With r2SCAN+rVV10, we obtain for MgGaAt5 (space group P-1) a calculated band gap Eg of 1.59 eV.

With DD-r2SCANH with spin-orbit coupling, we obtain for GaTe₃Cl₄ (space group No. 1) a calculated band gap Eg of 2.37 eV.